DFT results

Task: estimate the r2SCAN50 result for BaSr2O3 (P-3m1, trigonal).
Answer: theoretical energy gap 7.24 eV

Q: What does PET-OMat-S (machine-learned potential) give for Mg2ZnS3 (Cc, monoclinic)?
A: The average volume per atom is 22.1 Å^3/atom.

Q: What does HSE give for HfRuN (P4/nmm, tetragonal)?
A: The average volume per atom is 12.5 Å^3/atom.

Q: What does PET-OMAD-S (machine-learned potential) give for ScInS2 (P63/mmc, hexagonal) (-4.5% biaxial strain in the (0001) plane, other dimensions held) (remark: without LO-TO splitting)?
A: The maximum zone-center phonon frequency (no LO-TO splitting) is 383 1/cm.

Q: What does r²SCAN give for NiCu3Al2 (Cmmm, orthorhombic)?
A: The softest optical mode frequency at q = 0 (negative if unstable) is 142.6 1/cm.

Task: estimate the HSE result for CoNiIn2 (P4/mmm, tetragonal) (remark: doubtful: the cell isn't fully relaxed).
Answer: average DOS within approximately ±0.2 eV of the Fermi level 0.279 states/eV per atom, DOS spin polarization near E_F -23.11 % and largest local spin magnetic moment μ_spin 1.867 Bohr magnetons

Task: estimate the HSE result for Pb2SeTe (Pmm2) (+1.6% uniaxial strain along [010]) (remark: without LO-TO splitting).
Answer: maximum zone-center phonon frequency (no LO-TO splitting) 94 1/cm

Task: estimate the LDA result for Ta3WCN3 (Pm).
Answer: average volume per atom 10.5 Å^3/atom